Calculated properties

## monoclinic Al2Ge2O7 in C2/m, No. 12
SevenNet-l3i5 (machine-learned potential) results
remark: without LO-TO splitting
top zone-centre optical mode: 1054 1/cm

## tetragonal BaCa4Zn in P4/mmm, No. 123
optB88-vdW results
DOS within ~0.4 eV of E_F: 1.127 states/eV per atom

## rhombohedral KNa2Au3Sb2 in R-3m, No. 166
PET-OMAD-S (machine-learned potential) results
elastic modulus C44: 18.35 GPa
maximum zone-centre vibrational frequency of the computational cell: 198.9 1/cm
VRH Poisson's ratio: 0.289
polycrystalline P-wave velocity: 2.561 km/s
transverse wave speed c_T in a polycrystalline solid: 1.395 km/s
Θ_D (elastic): 157.2 K

## rhombohedral TaWMoAs3 in R3, No. 146, on the lattice of TaWMoP3
HSE06 results
DOS within ~0.2 eV of E_F: 0.392 states/eV per atom